{"compound": "Ta2SiS2", "space_group": "No. 166", "system": "2D form, thickness of 2 layers", "method": "PBE+D3(BJ)", "D(E) averaged from about 0.2 eV below to about 0.2 eV above EF [states/eV per atom]": 0.346}
{"compound": "HfWO4(101) surface", "space_group": "No. 123", "system": "d_slab = 11.4 Å", "method": "DFT (PBE)", "D(E) averaged from about 0.2 eV below to about 0.2 eV above EF [states/eV per atom]": 0.585}
{"compound": "TaSiC2", "space_group": "No. 160", "method": "DFT-LDA", "D(E) averaged from about 0.2 eV below to about 0.2 eV above EF [states/eV per atom]": 0.393, "average band velocity magnitude at EF [10⁵ m/s]": 3.700}
{"compound": "rocksalt hafnium nitride", "method": "DFT (PBEsol)", "D(E) averaged from about 0.2 eV below to about 0.2 eV above EF [states/eV per atom]": 0.314, "average band velocity magnitude at EF [10⁵ m/s]": 10.62}